Simulation summary

With r²SCAN+D3(BJ)-ATM, we obtain for the (110) surface of RuIrCu (P4/nmm) (7.6 Å film) an electronic density of states near the Fermi level (within about 0.2 eV) of 0.910 states/eV per atom.

Calculations on a (101) film of Sc2ZrGa2 (about 12 Å thick (on the ordered crystal's own axes), with Al for the outermost Ga) with DFT-r2SCAN yield an electronic density of states near the Fermi level (within about 0.2 eV) of 1.011 states/eV per atom.